First-principles data

| formula | symmetry | system | method | remark | result |
|---|---|---|---|---|---|
| HfO2 | P42/nmc | Ni on Hf's site | HSE | - | nearest-neighbour Ni–O distance, charge state -3 1.94 Å; off-center distance of the Ni dopant, charge state -3 1.00 Å; nearest-neighbour Ni–O distance, charge state -4 1.84 Å; off-center distance of the Ni dopant, charge state -4 1.28 Å |
| bare Al(111) | - | C atom (in C8H13Pt; bonded to 3 H and C) of the adsorbed product of the step Pt(MeCp)Me3 → Pt(MeCp)Me2* + Me*, coverage 0.91 per nm² | r²SCAN on r²SCAN+rVV10 geometries | the product may have lower forms | ground-state Bader charge of C 0.03 e |
| ordered Ga0.25Al0.75P | P-43m | Bi on the Ga site, an ordered alloy | DD-RSH-CAM | - | maximum stable charge state 2 e; minimum stable charge q_min 0.00 e |
| 4H-silicon carbide | P63mc | Pd on the Si site, 4H polytype, charge 0, spin 1, on the hexagonal site of Si, about Cs symmetry, nucleus: C with 4 Si at 1.88 to 1.89 Å, 4.76 Å from the atom with the most spin, mean of 3 alike | HSE | the ground state is unsure | A(¹³C) principal value (smallest in magnitude) 5.89 MHz; intermediate-magnitude principal value of the ¹³C hyperfine tensor 5.96 MHz; A(¹³C) principal value (largest in magnitude) 10.2 MHz; core contribution to A_iso(¹³C) -1.32 MHz |